formula & symmetry & method & remark & result \\
\hline
C2/m ZnV2O6(001) on R-3m BaGeF6(01-12) & - & r2SCAN+rVV10 & - & interface separation energy 0.799 J/m²; minimum atom–atom distance between film and substrate 1.87 Å; potential step due to the interface dipole 0.204 eV \\
Ag(001)/scheelite-type LiYF4(112) interface & - & r2SCAN+rVV10 & this method failed a lab check: a work of adhesion's change between two substrates & work of interfacial separation per unit area 0.410 J/m²; work of adhesion (capped at twice the metal surface energy) 0.412 J/m²; wetting angle 133 degrees \\
cubic Si(100) covered by orthorhombic Bi2GeO5(110), fit 2 & - & r2SCAN+rVV10 & - & interface separation energy 1.50 J/m²; minimum atom–atom distance between film and substrate 1.69 Å; potential step due to the interface dipole -1.40 eV \\
cubic MgSe(100)/monoclinic AlNbO4(001) & - & r2SCAN+rVV10 with HSE06 band edges & - & valence band discontinuity ΔEv (positive if higher in the film) 3.74 eV; conduction band discontinuity ΔEc (positive if higher in the film) 1.16 eV \\
P6/mmm YSi2(11-20) on R-3m CuGaO2(01-12) & - & r2SCAN+rVV10 with HSE06 band edges & this method failed a lab check: a barrier's change between two metals on one substrate & barrier height ΦBn 0.539 eV; barrier height ΦBp 1.90 eV \\
cubic Cu3TaS4(100) covered by cubic Cu(100), fit 2 & - & r2SCAN+rVV10 & - & minimum atom–atom distance between film and substrate 2.31 Å; potential step due to the interface dipole -0.0246 eV \\
TiAl(101)/bixbyite-type Sc2O3(110) interface & - & r2SCAN+rVV10 & - & vertical distance across the interface 1.27 Å \\
hexagonal MoSe2(0001)/rhombohedral TlBiS2(01-12) & - & r2SCAN+rVV10 with HSE06 band edges & - & valence band discontinuity ΔEv (positive if higher in the film) -0.0637 eV; conduction band discontinuity ΔEc (positive if higher in the film) 0.941 eV \\
MoxW1−xS2 (x = 0.5)/BiTeI van der Waals heterostructure & - & HSE06 with r2SCAN's spin-orbit shift & - & calculated band gap of the bottom layer 1.17 eV; calculated band gap of the top layer 2.05 eV \\
a-Be0.5Zr0.5O0.91N0.39/4H-SiC interface & - & r2SCAN with hybrid band edges & a learned potential made the glass; this method failed a lab check: barrier for electrons & conduction band offset (insulator minus the semiconductor) 0.0490 eV \\
P42/mnm TaO2(100) on R-3c AlF3(0001), fit 3 & - & r2SCAN+rVV10 with HSE06 band edges & this method failed a lab check: a barrier's change between two metals on one substrate & barrier height ΦBn 3.78 eV; barrier height ΦBp 6.97 eV \\
cubic CoSi2(110)/orthorhombic GeSe(001) & - & r2SCAN+rVV10 with HSE06 band edges & this method failed a lab check: a barrier's change between two metals on one substrate & barrier height ΦBn 0.760 eV; barrier height ΦBp 0.572 eV \\
R-3m MgB9N(0001) on Fm-3m Li2O(111) & - & r2SCAN+rVV10 & - & interface separation energy 0.761 J/m²; minimum atom–atom distance between film and substrate 2.10 Å; potential step due to the interface dipole 2.21 eV \\
Ru(0001)/thortveitite-type Sc2Si2O7(111) interface & - & r2SCAN+rVV10 & this method failed a lab check: a work of adhesion's change between two substrates & work of interfacial separation per unit area 1.03 J/m²; work of adhesion (capped at twice the metal surface energy) 1.03 J/m²; wetting angle 133 degrees \\
rhombohedral Bi2Te2Se(0001) covered by cubic ZnS(110) & - & r2SCAN+rVV10 & - & interface separation energy 0.255 J/m²; minimum atom–atom distance between film and substrate 3.30 Å; potential step due to the interface dipole 0.297 eV \\
cubic GaAs(100)/cubic PbTiO3(100), fit 2 & - & r2SCAN+rVV10 with HSE06 band edges & - & valence band discontinuity ΔEv (positive if higher in the film) 1.98 eV; conduction band discontinuity ΔEc (positive if higher in the film) 0.581 eV \\
cubic SrSe(100) covered by tetragonal Pt2Si(100) & - & r2SCAN+rVV10 & this method failed a lab check: work of separation & interface separation energy 0.959 J/m² \\
Fm-3m Pd(111) on C2/m Lu2Si2O7(010), fit 3 & - & r2SCAN+rVV10 with HSE06 band edges & this method failed a lab check: a barrier's change between two metals on one substrate & barrier height ΦBn 3.71 eV; barrier height ΦBp 3.02 eV \\
cubic Cu(110)/hexagonal Li3N(10-10) & - & r2SCAN+rVV10 with HSE06 band edges & this method failed a lab check: a barrier's change between two metals on one substrate & barrier height ΦBn 0.123 eV; barrier height ΦBp 1.88 eV \\
hexagonal MoSe2(0001) covered by tetragonal AlInAs2(100) [zincblende (110)], fit 2 & - & r2SCAN+rVV10 & - & interface separation energy 0.275 J/m²; minimum atom–atom distance between film and substrate 3.44 Å; potential step due to the interface dipole 0.00367 eV \\
C2/c LaNbO4(22-1) on F-43m AlP(111)A, fit 2 & - & r2SCAN+rVV10 & - & interface separation energy 1.60 J/m²; minimum atom–atom distance between film and substrate 1.78 Å; potential step due to the interface dipole -0.507 eV \\
Ima2 Sr2In2O5(100) on P4mm PbTiO3(210) & - & r2SCAN+rVV10 & - & minimum atom–atom distance between film and substrate 1.81 Å; potential step due to the interface dipole -1.34 eV \\
TcFeAl & I4mm & r2SCAN meta-GGA & - & mass density 7.64 g/cc; decomposition energy (negative if stable) 104 meV per atom; E_coh 5.08 eV/atom; DOS at the Fermi level 0.31 per eV per atom \\
CoLa8 & Fm-3m, cubic & r2SCAN meta-GGA & - & mass density 5.97 g/cc; decomposition energy (negative if stable) 29 meV per atom; E_coh 4.02 eV/atom; DOS at the Fermi level 1.06 per eV per atom \\
CaPdCu4 & Cmmm & r2SCAN meta-GGA & - & bulk elastic modulus 112 GPa \\
tetragonal Cu2ZnSiTe4(110) covered by tetragonal BaTiO3(100) & - & r2SCAN+rVV10 & - & interface separation energy 0.494 J/m²; minimum atom–atom distance between film and substrate 1.91 Å; potential step due to the interface dipole -0.694 eV \\
SiO2(100) (P4_32_12) covered by hexagonal MoSe2(0001) & - & r2SCAN+rVV10 & - & interface separation energy 0.478 J/m²; minimum atom–atom distance between film and substrate 2.40 Å; potential step due to the interface dipole -1.72 eV \\
orthorhombic YScO3(001) covered by cubic InSb(110) & - & r2SCAN+rVV10 & - & interface separation energy 0.791 J/m²; minimum atom–atom distance between film and substrate 2.12 Å; potential step due to the interface dipole 0.817 eV \\
TiNBr/HfSe3 van der Waals heterostructure & - & r2SCAN+rVV10 with HSE06 band edges & unreliable, as it has next to no gap; this method failed a lab check: barrier for holes & valence band discontinuity ΔEv (positive if higher in the bottom layer) 1.28 eV \\
cubic CdS(110)/cubic Cu2O(110), fit 2 & - & r2SCAN+rVV10 with HSE06 band edges & - & valence band discontinuity ΔEv (positive if higher in the film) -1.20 eV; conduction band discontinuity ΔEc (positive if higher in the film) -1.04 eV \\
trigonal CaZn2P2(10-11)/tetragonal BaTiO3(100) & - & r2SCAN+rVV10 with HSE06 band edges & - & valence band discontinuity ΔEv (positive if higher in the film) 3.22 eV; conduction band discontinuity ΔEc (positive if higher in the film) 1.43 eV \\
Rh(111)/Hf-terminated orthorhombic perovskite-type SrHfO3(010) interface & - & r2SCAN+rVV10 & - & vertical distance across the interface 2.05 Å \\